Simulation summary

Ga4PAsSb2 (space group Pmm2) was studied in HSE06 hybrid DFT, where its atomic volume equals 25.1 Å3/atom.

intermetallic MgLaZnIn$_2$ (space group #107) was studied in DFT (PBEsol) (remark: without LO-TO splitting), where its highest phonon wavenumber at q = 0 (without LO–TO splitting) equals 314 cm⁻¹.